Simulation summary

orthorhombic K2Na3TlO4 (space group #26) was studied in r²SCAN, where its magnetic moment equals 0.0 μB/atom. Within r²SCAN, trigonal WRu2B5 (space group #156) is found to have a magnetic moment of 0.0 μB/atom. Within r2SCAN+rVV10, trigonal YSiCl (space group #164) is found to have a magnetic moment of 0.0 μB/atom. Ca2P (space group R-3m) was studied in r2SCAN+rVV10, where its magnetic moment equals 0.0 μB/atom. Within r²SCAN, BaCd5Zn2 (space group Immm) is found to have a magnetic moment of 0.0 μB/atom. Within rev-vdW-DF2, orthorhombic GeICl (space group #59) is found to have a magnetic moment of 0.0 μB/atom. Within r²SCAN, monoclinic CaBeAs2 (space group #11) is found to have a magnetic moment of 0.0 μB/atom. hexagonal ScReSi (space group #189) was studied in r²SCAN, where its magnetic moment equals 0.0 μB/atom. Within r2SCAN+rVV10, trigonal SrCaAl4As4 (space group #164) is found to have a magnetic moment of 0.0 μB/atom. tetragonal CuIn4 (space group #123) was studied in r2SCAN+rVV10, where its magnetic moment equals 0.0 μB/atom. cubic LuPtSi (space group #216) was studied in r²SCAN, where its magnetic moment equals 0.0 μB/atom. Li2BeC (space group P3m1) was studied in r²SCAN, where its magnetic moment equals 0.0 μB/atom. TiO(SeO4) (space group C2/c) was studied in r2SCAN+rVV10, where its magnetic moment equals 0.0 μB/atom. Within r²SCAN, Sc2OSe2 (space group I4/mmm) is found to have a magnetic moment of 0.0 μB/atom. orthorhombic RbNbS3 (space group #36) was studied in r2SCAN+rVV10, where its magnetic moment equals 0.0 μB/atom. Within r2SCAN+rVV10, Li2MnAgB4 (space group P-6m2) (remark: the magnetic order is undecided) is found to have a magnetic moment of 0.3 μB/atom.